Computed values

r2SCAN+D3(BJ)-ATM+SOC predicts that the (10-10) surface of BaIrGa2 (P63/mmc) (3.7 Å film) has a density of states within about 0.2 eV of the Fermi level of 0.729 states/eV per atom. HISS gives Pd1 Ta4(010) surface (Fmmm) (9.0 Å thick film) a work function of 4.74 eV. HSE06 hybrid DFT predicts that Rh5 Sr1 Y4(110) surface (P4/mmm) (7.2 Å thick film) (remark: doubtful: it includes the strain energy of another functional's geometry) has a surface energy of 1.27 J/m². r2SCAN-L predicts that Ru4Ni3PtAl8 (I4/mmm) (remark: doubtful: it includes the strain energy of another functional's geometry) has a formation energy of -0.79 eV per atom.